Simulation summary

Calculations on the initial uptake of Mo(C6H6)2 after the inhibitor (dimethylamino)trimethylsilane (100 Pa; a layer with a one-molecule gap in each cell wherever it stays) on Mo(110) (bare) against a-Si<sub>3</sub>N<sub>4</sub> terminated by NH<sub>2</sub> at 4.3 per nm² and NH at 4.3 per nm² (under 10 Pa of precursor) with transition-state theory on optB88-vdW//r²SCAN+rVV10 (no better than guessing on published processes) (remark: r2SCAN+rVV10 missed its lab check on sticking probabilities; first steps on ideal surfaces, not a film's selectivity; one patch of a glass that a learned potential made; the limits are for a further step that takes 1 s or no time; the slab has a lower form; this approach missed its lab check on selectivity; uptake on Mo(110) may be too high; uptake on Si3N4 may be too low) yield a lower limit of log10 of the uptake rate on Mo(110) over that on Si3N4 (150 °C) of 15.0, a lower limit of log10 of the uptake rate on Mo(110) over that on Si3N4 (250 °C) of 13.1, a lower limit of log10 of the uptake rate on Mo(110) over that on Si3N4 (350 °C) of 11.8, a upper limit of log10 of the uptake rate on Mo(110) over that on Si3N4 (150 °C) of 17.5, a upper limit of log10 of the uptake rate on Mo(110) over that on Si3N4 (250 °C) of 15.0 and a upper limit of log10 of the uptake rate on Mo(110) over that on Si3N4 (350 °C) of 13.3.